{"formula": "Ni₂CuC₂", "sg": "#166", "xc": "r²SCAN", "density ρ [g cm⁻³]": 7.12, "energy relative to competing phases [meV atom⁻¹]": 144, "E_coh [eV atom⁻¹]": 5.54, "total density of states (TDOS) at E_F [per eV per atom]": 0.56}
{"formula": "CaB₂SeO₆", "sg": "#14", "case": "without spin polarization", "xc": "r²SCAN", "density ρ [g cm⁻³]": 3.30, "E_coh [eV atom⁻¹]": 5.70}
{"formula": "SrRh₂Se₄", "sg": "#62", "xc": "r2SCAN+rVV10", "density ρ [g cm⁻³]": 6.96, "energy relative to competing phases [meV atom⁻¹]": 57, "E_coh [eV atom⁻¹]": 4.48}
{"formula": "In₃C", "sg": "#164", "xc": "r²SCAN", "density ρ [g cm⁻³]": 7.23, "E_coh [eV atom⁻¹]": 3.08, "total density of states (TDOS) at E_F [per eV per atom]": 0.304}